First-principles data

Compound	Method	E_b(CO) [kJ/mol]	E_b(N2) [kJ/mol]	E_b(CO2) [kJ/mol]	Pore limiting diameter [Å]
Cu on Al in OFF-type silica with 3 Ge	the DFT code (rVV10)	151	73.5	45.5	6.0